r2SCAN+rVV10 and r2SCAN run on copper(I) tetrabromoaluminate in No. 112 finished: largest longitudinal piezoelectric stress constant = 0.11 C/m2, largest longitudinal piezoelectric modulus d = 4.3 pC/N, max. shear d coefficient = 11.7 pC/N, magnitude of the hydrostatic piezoelectric coefficient dh = 0.0 pC/N, maximum longitudinal piezoelectric voltage coefficient = 98.5 mV m/N, max. thickness-mode k² = 0.7 %
r2SCAN+SOC run on cubic rubidium hexafluorotitanate in No. 225, electron carriers (remark: The electrons are so heavy that they may hop rather than move in bands, which the calculation assumes) finished: thermoelectric power at 900 K and a carrier density of 1e+18 cm⁻³ = -901 μV K⁻¹, thermoelectric power at 900 K and a carrier density of 1e+19 cm⁻³ = -703 μV K⁻¹, thermoelectric power at 900 K and a carrier density of 1e+20 cm⁻³ = -504 μV K⁻¹, thermoelectric power at 900 K and a carrier density of 1e+21 cm⁻³ = -304 μV K⁻¹
r²SCAN run on Rh3HfB in No. 221 finished: rms atomic displacement of hafnium per Cartesian direction at 0 K = 0.032 angstrom, rms atomic displacement of rhodium per Cartesian direction at 0 K = 0.036 angstrom, rms atomic displacement of boron per Cartesian direction at 0 K = 0.054 angstrom
r2SCAN+U run on ScFeSr3O6 in No. 167, 300 K finished: phonon frequency at which cumulative κ_lat reaches 50% of the total = 81 cm^-1, phonon frequency at which cumulative κ_lat reaches 90% of the total = 308 cm^-1